Simulation summary

compound & case & functional & ⟨d(C–C)⟩ over 3 neighbours, defect's C with the shorter nearest C separation [Å] & C–C distance, 4th shortest at the defect [Å] \\
\hline
3C-SiC & C-C pair (C$_{Si}$–C$_{Si}$), 3C host, defect with charge +1 and Cs point-group symmetry & RPBE at r2SCAN's lattice & 1.542 & 1.574 \\